compound & space group & system & method & remark & result \\
\hline
SiO2 on Si(111) & - & Si atom (bonded to 3 Si at 2.36 to 2.37 Å; 0.0 Å from the defect's centre; 0.4 Å into the Si from the interface) at a Si dangling bond (backed by three Si, a centre of the Pb family) (charge -1; 0.4 Å into the Si from the interface) in a stack & PBEsol ΔSCF on HSE06 geometries & atoms' shifts narrowly missed their lab check; one small model of the interface; the frozen core made Si's shifts 12% too large in test molecules & core-level Si 2p binding-energy shift (relative to the same atom without the defect) -1.30 eV; initial-state part of the Si 2p shift (relative to the same atom without the defect) -1.07 eV; final-state (screening) part of the Si 2p shift (relative to the same atom without the defect) -0.23 eV \\
diamond cubic silicon & Fd-3m, cubic & substitutional gold atom next to a substitutional indium atom, charge -2, atom: Si with 3 Si at 2.32 to 2.35 Å and 1 Au at 2.35 Å, 2.4 Å from the defect & r2SCAN ΔSCF & such values missed their lab check; one k-point can split like atoms by about 0.3 eV; the frozen core may make Si's shifts 10 to 20% too large & core-level Si 2p binding-energy shift (relative to the perfect crystal) -1.17 eV; initial-state part of the Si 2p shift (relative to the perfect crystal) -1.09 eV; final-state (screening) part of the Si 2p shift (relative to the perfect crystal) -0.08 eV \\
SiO2/4H-SiC(1-100) interface & - & Si atom (bonded to 3 O at 1.62 to 1.63 Å and 1 C at 1.87 Å; 0.5 Å into the amorphous SiO2 from the interface) in a stack & PBEsol ΔSCF on HSE06 geometries & atoms' shifts narrowly missed their lab check; one small model of the interface; the frozen core made Si's shifts 12% too large in test molecules; includes this model's interface dipole & core-level Si 2p binding-energy shift (relative to the mean line inside the 4H-SiC) 1.51 eV; initial-state part of the Si 2p shift (relative to the mean line inside the 4H-SiC) 0.65 eV; final-state (screening) part of the Si 2p shift (relative to the mean line inside the 4H-SiC) 0.86 eV \\